DFT results

| Formula | Space group | System | Method | Calculated smallest direct gap [eV] |
|---|---|---|---|---|
| RbLi2F3 | I4/mmm | (100) surface, 5.8 Å film | HISS | 8.405 |